compound, space group, case, theory, remark, result
HfZrO4, Pc, "Sb-for-Hf substitution, total spin moment of 1 μB in the -2 charge state and 0 μB in the -3 charge state, with a metastable structure in the -2 charge state", r2SCAN, one charge is never the lowest (negative U); the same atoms are lower as another defect; the host also self-traps holes; such values missed their lab check, "PL FWHM (0 K, hole capture, initial charge -3) 0.41 eV"
alpha-Al2O3, -, "oxygen divacancy, μ_tot(q = -1) = 1 μB, μ_tot(q = -2) = 0 μB", HSE06, such values missed their lab check, "PL FWHM (0 K, hole capture, initial charge -2) 0.63 eV"